DFT results

2H-AlN, Sn<sub>Al</sub> defect, charge -1, atom: Sn with 4 N at 2.16 to 2.68 Å, part of the defect
functional: r2SCAN ΔSCF
remark: such values missed their lab check, which had only other elements
core-level Sn 3d binding-energy shift (relative to Sn on Al's site at charge +1): -2.42 eV
initial-state part of the Sn 3d shift (relative to Sn on Al's site at charge +1): -2.16 eV
final-state (screening) part of the Sn 3d shift (relative to Sn on Al's site at charge +1): -0.26 eV

rutile SnO<sub>2</sub> [P4<sub>2</sub>/mnm, no. 136], C<sub>O</sub> defect, charge +4, atom: Sn with 5 O at 1.99 to 2.36 Å and 1 C at 2.35 Å, 2.1 Å from the defect
functional: PBEsol ΔSCF on r2SCAN geometries
remark: such values missed their lab check, which had only other elements; metastable, as the same atoms form a lower defect; a lower, rearranged state exists
core-level Sn 3d binding-energy shift (relative to the perfect crystal): 1.41 eV

monoclinic HfO<sub>2</sub> [P2<sub>1</sub>/c, no. 14], Sn<sub>Hf</sub>-F<sub>i</sub> complex, charge -3, atom: Sn with 7 O at 2.23 to 2.63 Å and 1 F at 2.52 Å, part of the defect
functional: PBEsol ΔSCF on r2SCAN geometries
remark: such values missed their lab check, which had only other elements
core-level Sn 3d binding-energy shift (relative to Sn on Hf's site at charge 0): -2.11 eV

alpha-SnO [P4/nmm, no. 129], V<sub>O</sub>-V<sub>Sn</sub> complex, charge 0, atom: Sn with 4 O at 2.09 to 2.32 Å, 3.8 Å from the defect
functional: HSE06 ΔSCF on r2SCAN geometries
remark: such values missed their lab check, which had only other elements
core-level Sn 3d binding-energy shift (relative to the perfect crystal): -0.24 eV

monoclinic indium gallium zinc oxide InGaZnO<sub>4</sub> [P2/m, no. 10], N<sub>O</sub>-Sn<sub>Ga</sub> complex, Ga and Zn ordered in rows, charge 0, on the O site with 2 Ga at 1.88 to 2.15 Å and 2 Zn at 1.97 Å, atom: Sn with 4 O at 1.99 to 2.05 Å and 1 N at 2.06 Å, part of the defect
functional: HSE06 ΔSCF on r2SCAN geometries
remark: such values missed their lab check, which had only other elements
core-level Sn 3d binding-energy shift (relative to Sn on Ga's site at charge +1): -1.05 eV

diamond cubic Si [Fd-3m, no. 227], Se<sub>Si</sub>-Sn<sub>Si</sub> complex, charge +2, atom: Sn with 3 Si at 2.53 Å and 1 Se at 2.74 Å, part of the defect
functional: PBEsol ΔSCF on r2SCAN geometries
remark: such values missed their lab check, which had only other elements; one k-point can split like atoms by about 0.3 eV; less sure, as charge may have moved towards the hole
core-level Sn 3d binding-energy shift (relative to Sn on Si's site at charge 0): 1.18 eV

zincite (ZnO), Li<sub>Zn</sub>-Sn<sub>Zn</sub> complex, charge +1, atom: Sn with 5 O at 1.97 to 2.15 Å, part of the defect
functional: HSE06 ΔSCF on r2SCAN geometries
remark: such values missed their lab check, which had only other elements
core-level Sn 3d binding-energy shift (relative to Sn on Zn's site at charge +2): -1.12 eV

wurtzite GaN [P63mc], Sn on Ga's site next to interstitial F, charge 0, atom: Sn with 1 F at 2.04 Å and 4 N at 2.06 to 2.10 Å, part of the defect
functional: PBEsol ΔSCF on r2SCAN geometries
remark: such values missed their lab check, which had only other elements
core-level Sn 3d binding-energy shift (relative to Sn on Ga's site at charge +1): -0.61 eV